Simulation summary

## Ba4CrNb3O12 (Im-3m)
hybrid DFT (HSE06) results
calculated gap of one spin: 4.03 eV